Calculated properties

## L10 AuCu (space group P4/mmm), (110) surface, 8.0 Å film
r²SCAN results
remark: doubtful: it includes the strain energy of another functional's geometry
γ_surf: 1.28 J m⁻²

## orthorhombic GaPt₂Sb (space group Pmn2₁, No. 31)
PET-OMat-S (machine-learned potential) results
remark: without LO-TO splitting
highest phonon wavenumber at q = 0 (without LO–TO splitting): 211 cm⁻¹